## BaYCuSe3 [P21/m]
PET-OMat-S (machine-learned potential) results
cell volume per atom: 27.5 A^3/atom